Simulation summary

CuSbCl2I2 (P3m1), at 1 GPa
functional: PBEsol
density of states within about 0.2 eV of the Fermi level: 0.574 states/eV per atom

Ni5AuSn2 (Amm2), at 5 GPa
functional: LDA
density of states within about 0.2 eV of the Fermi level: 0.563 states/eV per atom